Computed values

Crystal & Symmetry & Case & Theory & Remark & Result & experiment \\
\hline
ordered Sn$_{0.1}$Ge$_{0.3}$Si$_{0.6}$ & No. 119 & neutral H$_\text{i}$ center, 30-atom cell, from the pure elements & vdW-DF2 & doubtful: it includes the strain energy of another functional's geometry & formation energy E$_{f}$ 1.88 eV & - \\
ZrSe$_{2}$Br$_{2}$ & No. 2 & - & PET-MAD-S 1.6+D3(BJ) (machine-learned potential) & without LO-TO splitting & highest phonon wavenumber at q = 0 (without LO–TO splitting) 317 cm^-1 & - \\
HfCo$_{6}$Zn$_{5}$ & - & slab model of the (010) surface, about 12 Å thick ({110} on the underlying cubic axes), with Li for the outermost Zn & HISS & doubtful & net spin moment 0.85 μB per atom & - \\
Sr$_{2}$Ag(101) surface & No. 140 & 13.2 Å film & r²SCAN & - & electronic DOS in a window of about ±0.2 eV centered on the Fermi energy 0.802 states/eV per atom & - \\
ordered TaW$_{0.5}$Mo$_{0.5}$N$_{2}$ & No. 156 & neutral W$_\text{Ta}$ center (site 2 of 2), 32-atom cell & optB86b-vdW & doubtful: the cells may differ in a second way, such as a distortion that only some of them made, so their differences needn't come from the stated change & electronic DOS in a window of about ±0.4 eV centered on the Fermi energy 0.296 states/eV per atom & - \\
Ir4Rh5Ni & P4/mmm & - & MACE-MPA-0 (machine-learned potential) & - & Hill-averaged shear modulus G$_{H}$ 168.6 GPa; VRH Young's modulus 432.8 GPa; C11 591.1 GPa; C12 184.0 GPa; C13 246.3 GPa; C33 471.1 GPa & - \\
CuAl$_{2}$O$_{4}$ spinel & - & - & GGA-PBEsol & - & heat of formation -2.36 eV/atom & formation enthalpy -1823 kJ/mol, or -2.6984 eV/atom (298 K) \\
Mg2Rh5NiB2 & P4/mbm & neutral Mg vacancy, 40-atom cell & PBEsol+DMFT & - & largest long-lived d-shell local moment in the paramagnetic state 0.650 μ_B; largest instantaneous d-electron local moment 1.191 μ_B & - \\
VMo$_{4}$Si$_{10}$ & No. 139 & - & GGA-PBEsol & - & C33 501.7 GPa; C44 206.7 GPa; Poisson's ratio from the Hill-averaged bulk and shear moduli 0.171 & - \\
NbMo2ReS8 & Pmm2 & - & optB88-vdW & - & electronic DOS in a window of about ±0.4 eV centered on the Fermi energy 0.394 states/eV per atom & - \\
Mn4CoAl5 & P4/mmm & (110) surface, 3.9 Å film & HSE06 & - & computed band gap 0.00 eV & - \\
Ba2LaRuO6 & R-3 & Cl_O defect, 1 in 18 & PBEsol+DMFT & not the ground state & largest long-lived d-shell local moment in the paramagnetic state 2.476 μ_B; largest instantaneous d-electron local moment 2.770 μ_B & - \\
Cs2La2SSe3 & P3m1 & As substituting for Se (site 3 of 3), 1 in 12 & r²SCAN & - & net spin magnetization integrated over the cell 1 μ_B; largest on-site spin moment 0.559 μ_B & - \\
ScSiTe3 & P-31m & sheet, 2 layers & r2SCAN+rVV10 & - & computed band gap 0.85 eV & - \\
YAu2Al2 & I4/mmm & (100) surface, 6.1 Å film & GGA-PBEsol & - & electronic DOS in a window of about ±0.2 eV centered on the Fermi energy 0.665 states/eV per atom & - \\
BaPtSnGe2 & I4mm & - & vdW-DF3-opt2 & - & electronic DOS in a window of about ±0.4 eV centered on the Fermi energy 0.371 states/eV per atom & - \\
RaCrS2 & - & (001) film, about 9 Å thick (on the ordered crystal's own axes), with Te for the outermost S & LDA & - & work function Φ 4.47 eV & - \\
InGa$_{6}$N$_{7}$ & No. 146 & neutral N$_\text{i}$ center, 28-atom cell & WC & - & net spin magnetization integrated over the cell 1.009 μ_B; largest on-site spin moment 0.159 μ_B & - \\
BaHfF$_{6}$ & No. 67 & - & LDA & doubtful: it includes the strain energy of another functional's geometry & heat of formation -4.14 eV/atom & - \\
ZrTiCSe & No. 186 & neutral Ti$_\text{i}$ center, 32-atom cell & r²SCAN & - & displacement d$_{max}$ of the most displaced host atom 0.231 Å & - \\
MgVO3 & Cmcm & Bi substituting for V, 1 in 8 & HSE06 & - & computed gap between the highest occupied and lowest unoccupied levels 2.752 eV; net spin magnetization integrated over the cell 6 μ_B; largest on-site spin moment 1.031 μ_B & - \\
Pt$_{5}$Ni$_{3}$ & No. 123 & Cu$_\text{Ni}$ center (site 2 of 2), 8.33% Cu & GGA-PBEsol & - & electronic DOS in a window of about ±0.4 eV centered on the Fermi energy 1.415 states/eV per atom; spin polarization around the Fermi energy -28.87 %; net spin magnetization integrated over the cell 13.14 μ_B; largest on-site spin moment 0.790 μ_B & - \\
CaPdBi(110) surface & No. 216 & 9.5 Å film & PET-OMat-S (machine-learned potential) & - & surface formation energy 0.61 J/m² & - \\
ordered Bi$_{2}$Sn$_{0.5}$Si$_{0.5}$O$_{5}$ & No. 8 & - & GGA-PBEsol & doubtful: the cell and its end members may not have kept one structure & excess enthalpy over a mechanical mixture of Cmc21 Bi$_{2}$SiO$_{5}$ and Cmc21 Bi$_{2}$SnO$_{5}$ 6.521 meV atom⁻¹ & - \\